Computed values

At the r²SCAN+rVV10 level, a surface Rh atom (bonded to 9 Rh, and to Ge and Cl of the adsorbate; 0.1 Å above the adsorbate-free surface's top heavy atom; one of 2 alike) beside reacted GeCl4 (split into Ge (on Rh) and 4 × Cl (on Rh)) on bare Rh(111) (coverage 1.01 per nm²) (remark: other products may be lower) shows a shortest bond length Rh-Rh of 2.68 Å, a longest bond length Rh-Rh of 2.77 Å, a bond length Rh-Ge (to the adsorbate) of 2.46 Å and a bond length Rh-Cl (to the adsorbate) of 2.49 Å.